First-principles data

Q: What does DFT (PBEsol) give for AgZn2GaO4 (space group P2/m)?
A: The conduction-band effective mass is 0.42 mₑ.